r2SCAN meta-GGA predicts that an O atom (bonded to 2 In, 1 Ga and 1 Zn; 3.38 Å from the defect) at interstitial H (charge +1; as a hydroxyl; nearest metals In at 2.6 Å, In at 2.6 Å, In at 3.0 Å, Ga at 3.0 Å and Zn at 3.3 Å) in InGaZnO4 (amorphous, low density, 4.75 g/cm³) (remark: such values missed their lab check; a learned potential made the glass) has a quadrupole coupling C_Q of ¹⁷O of 3.37 MHz and a field-gradient asymmetry η of 0.23.
r2SCAN meta-GGA gives an O atom (bonded to 1 In, 2 Ga and 1 Zn; 2.84 Å from the defect) at interstitial H (charge -1; as H on metal; nearest metals Zn at 1.8 Å, In at 1.9 Å, Zn at 2.8 Å, Ga at 3.0 Å and Zn at 3.2 Å) in amorphous In-Ga-Zn oxide (In:Ga:Zn = 1:2:1) (remark: such values missed their lab check; a learned potential made the glass; usually not the lowest form at this charge; includes a lasting rearrangement of the glass; the sign means little, as η is near 1) a quadrupole coupling C_Q of ¹⁷O of -2.19 MHz and a field-gradient asymmetry η of 0.90.
HSE06 on r2SCAN geometries predicts that an O atom (bonded to 1 In and 2 Ga; 2.51 Å from the defect) (the lower in coupling of 2 such) at interstitial H (charge -1; as H on metal; nearest metals Ga at 1.6 Å, In at 1.9 Å, Ga at 2.7 Å, In at 2.9 Å and Ga at 3.0 Å) in a-InGaO (In:Ga = 1:1) (remark: such values missed their lab check; a learned potential made the glass; usually not the lowest form at this charge) has a quadrupole coupling C_Q of ¹⁷O of 5.09 MHz.
HSE06 on r2SCAN geometries gives an O atom (bonded to 4 Zn; 2.93 Å from the defect) at interstitial H (charge -1; as H on metal; nearest metals Zn at 1.7 Å, Zn at 1.7 Å, Zn at 2.5 Å, Zn at 2.7 Å and Zn at 2.8 Å) in amorphous In-Zn oxide (In:Zn = 1:3) (remark: such values missed their lab check; a learned potential made the glass; usually not the lowest form at this charge) a quadrupole coupling C_Q of ¹⁷O of -2.49 MHz.
LAK on r2SCAN geometries predicts that an O atom (bonded to 3 In and 1 Zn at 2.07 to 2.34 Å) in amorphous In-Ga-Zn oxide (In:Ga:Zn = 5:1:3) (defect-free, quenched sample 2) (remark: such values missed their lab check; a learned potential made the glass) has a quadrupole coupling C_Q of ¹⁷O of 3.76 MHz.
LAK on r2SCAN geometries gives an O atom (bonded to 4 In; 2.87 Å from the defect) at an O vacancy holding one H (charge +1; as H on metal; the missing O was bonded to 4 In; nearest metals In at 2.1 Å, In at 2.1 Å, In at 2.4 Å, In at 2.5 Å and In at 3.6 Å) in amorphous In-Zn oxide (In:Zn = 1:1) (remark: such values missed their lab check; a learned potential made the glass) a quadrupole coupling C_Q of ¹⁷O of 3.13 MHz.
HSE06 on r2SCAN geometries predicts that an O atom (bonded to 1 In and 2 Ga; 3.96 Å from the defect) at interstitial H (charge -1; as H on metal; nearest metals In at 1.9 Å, In at 1.9 Å, Ga at 2.7 Å, Ga at 2.8 Å and Ga at 3.3 Å) in a-InGaO (In:Ga = 1:2) (remark: such values missed their lab check; a learned potential made the glass; usually not the lowest form at this charge) has a quadrupole coupling C_Q of ¹⁷O of 5.15 MHz.
HSE06 on r2SCAN geometries predicts that an O atom (bonded to 4 Zn; 2.81 Å from the defect) at interstitial H (charge +1; as a hydroxyl; nearest metals Zn at 2.5 Å, Zn at 2.5 Å, Zn at 2.5 Å, Zn at 2.9 Å and Ga at 2.9 Å) in a-GaZnO (Ga:Zn = 1:2) (remark: such values missed their lab check; a learned potential made the glass; the sign means little, as η is near 1) has a quadrupole coupling C_Q of ¹⁷O of -2.20 MHz.
HSE06 on r2SCAN geometries predicts that an O atom (bonded to 4 Zn; 3.00 Å from the defect) at interstitial H (charge -1; as a hydroxyl; nearest metals Zn at 2.4 Å, Zn at 2.4 Å, Zn at 2.5 Å, In at 2.8 Å and In at 2.9 Å) in amorphous InGaZnO_x (In/Ga/Zn molar ratio 3/1/2) (remark: such values missed their lab check; a learned potential made the glass; metals trap two of the electrons, and in HSE06 such forms are almost never as stable as charge +1) has a quadrupole coupling C_Q of ¹⁷O of -1.34 MHz.
LAK on r2SCAN geometries gives an O atom (bonded to 5 Zn; to 4 Zn without the defect; 2.85 Å from the defect) at interstitial H (charge -1; as a hydroxyl; nearest metals Zn at 2.4 Å, Zn at 2.4 Å, Zn at 2.6 Å, Zn at 2.8 Å and Zn at 2.9 Å) in a-InZnO (In:Zn = 1:5) (remark: such values missed their lab check; a learned potential made the glass; it may ionize in a larger cell; metals trap two of the electrons, and in HSE06 such forms are almost never as stable as charge +1; includes a lasting rearrangement of the glass; the sign means little, as η is near 1) a quadrupole coupling C_Q of ¹⁷O of 2.44 MHz.
r2SCAN with semicore states gives an O atom (bonded to 2 In and 1 Ga at 1.84 to 2.18 Å) in amorphous InGaZnO_x (In/Ga/Zn molar ratio 2/1/1) (melt-quench model no. 6, without defects) (remark: such values missed their lab check; a learned potential made the glass) a quadrupole coupling C_Q of ¹⁷O of 5.45 MHz.
HSE06 on r2SCAN geometries gives an O atom (bonded to 2 In, 1 Ga and 1 Zn; 3.24 Å from the defect) at interstitial H (charge +1; as a hydroxyl; nearest metals Ga at 2.3 Å, Zn at 2.5 Å, Zn at 2.9 Å, In at 3.0 Å and In at 3.1 Å) in amorphous InGaZnO_x (In/Ga/Zn molar ratio 2/2/1) (remark: such values missed their lab check; a learned potential made the glass) a quadrupole coupling C_Q of ¹⁷O of 1.37 MHz.